Computed values

Compound; Space group; Case; Theory; Remark; Result
CsRhS2; R3m; -; HSEsol+SOC; -; theoretical lowest direct bandgap 2.349 eV
WFeRu6; P4/mmm; -; r2SCAN; not the ground state; "near-Fermi-level density of states (DOS, window half-width ≈ 0.4 eV) 1.102 states/eV per atom; maximum local spin moment 2.941 μB"
CoNi3; P-6m2; +1% equibiaxial strain in (0001); PBEsol; -; theoretical electronic band gap 0.00 eV
Mg2CoSn; P63/mmc; (0001)-plane biaxial strain: +1%, cell clamped out of plane; TPSS; -; near-Fermi-level density of states (DOS, window half-width ≈ 0.2 eV) 0.601 states/eV per atom